Compound; Space group; System; Theory; Remark; Axial ⁹¹Zr hyperfine coupling b (A∥ = a + 2b) [MHz]
monoclinic zirconia; -; W incorporated on the Zr sublattice (W_Zr), charge 0, spin 1, about C1 symmetry, nucleus: Zr with 7 O at 2.06 to 2.26 Å, 3.45 Å from the atom with the most spin; DFT-HSE06; "hardly checked against measurements for such a metal; the isotropic part lacks core polarization"; -0.36
ordered Hf0.5Zr0.5O2; Pc, no. 7; W–Y complex (W_Hf–Y_Hf), polar orthorhombic phase, Hf and Zr in alternate (001) planes, charge 0, spin 1/2, about C1 symmetry, nucleus: Zr with 7 O at 2.03 to 2.27 Å, 3.49 Å from the atom with the most spin; DD-PBE0 on HSE06 geometries; "hardly checked against measurements for such a metal; the isotropic part lacks core polarization"; 0.34